| compound | symmetry | system | method | remark | result |
|---|---|---|---|---|---|
| WS2 | - | sheet, -1% biaxial strain in its plane | GFN1-xTB (tight binding) | - | E_strain 2.647 meV/atom; average in-plane stress σ_2D (+ tensile, − compressive) -1.456 N/m |
| hexagonal gallium phosphide | - | -2.4% strain along the [0001] axis, no transverse cell relaxation | MACE-MPA-0 (machine-learned potential) | - | E_strain 7.273 meV/atom; uniaxial normal stress (compression negative) -4.679 GPa |
| HgZnS2 | P3m1 | +1.6% uniaxial strain along [0001], other dimensions held | Stillinger-Weber (force field) | - | E_strain 2.095 meV/atom; uniaxial normal stress (compression negative) 1.790 GPa |
| Ti4CoNiCu2 | P4mm | +3.6% biaxial strain in the (110) plane | EAM (force field) | - | E_strain 22.52 meV/atom; average in-plane stress (σ_xx + σ_yy)/2 (tensile > 0) 6.243 GPa |
| chromium niobate | Cmmm | +2.25% strain along the [010] axis, no transverse cell relaxation | MACE-MPA-0 (machine-learned potential) | - | E_strain 5.988 meV/atom; uniaxial normal stress (compression negative) 7.217 GPa |
| NbWS3Te | P3m1 | -3% biaxial strain in the (0001) plane | PBE+D3(BJ) | doubtful | E_strain 18.97 meV/atom |
| TiCrN2 (titanium chromium nitride) | P3m1 | +1.5% uniaxial strain parallel to [0001] | PET-OMat-S (machine-learned potential) | - | E_strain 1.651 meV/atom; uniaxial normal stress (compression negative) 2.661 GPa |
| SnSi2 | Imma | +3% shear strain between [100] and [001] | SevenNet-l3i5 (machine-learned potential) | - | E_strain 2.722 meV/atom; shear stress component 1.169 GPa |
| α-sodium molybdate | - | +1.5% (111) biaxial strain | PBE | - | E_strain 1.486 meV/atom; average in-plane stress (σ_xx + σ_yy)/2 (tensile > 0) 1.311 GPa |
| SnSi2O6 | C222 | +0.8% biaxial strain in the (001) plane | MACE-MPA-0 (machine-learned potential) | - | E_strain 0.604 meV/atom; average in-plane stress (σ_xx + σ_yy)/2 (tensile > 0) 0.736 GPa |
| MnFe2Ni intermetallic | P4/mmm | +2% uniaxial strain parallel to [001] | CHGNet 0.3.0 (machine-learned potential) | - | E_strain 0.995 meV/atom; uniaxial normal stress (compression negative) 1.342 GPa |
| Zr5C2N3 | C2/m | under +1.8% shear between [010] and [100] | SevenNet-0 (machine-learned potential) | - | E_strain 1.799 meV/atom; shear stress component 2.535 GPa |
| TaTiCo6Al4 intermetallic | Pmm2 | (001)-plane biaxial strain: -1.5%, cell clamped out of plane | PET-OMat-S (machine-learned potential) | - | E_strain 6.535 meV/atom; average in-plane stress (σ_xx + σ_yy)/2 (tensile > 0) -5.793 GPa |
| W5Mo2 intermetallic | Fmmm | +2.4% uniaxial strain parallel to [010] | MACE-MPA-0 (machine-learned potential) | - | E_strain 9.977 meV/atom; uniaxial normal stress (compression negative) 8.265 GPa |
| sodium metasilicate | Cmc2_1 | -1.2% (010) biaxial strain | PBEsol | - | E_strain 1.545 meV/atom; average in-plane stress (σ_xx + σ_yy)/2 (tensile > 0) -1.420 GPa |
| Bi2Sb4SeTe8 | Cm | (100)-plane biaxial strain: +4.5%, cell clamped out of plane | SevenNet-l3i5+D3(BJ) (machine-learned potential) | - | E_strain 25.65 meV/atom; average in-plane stress (σ_xx + σ_yy)/2 (tensile > 0) 2.431 GPa |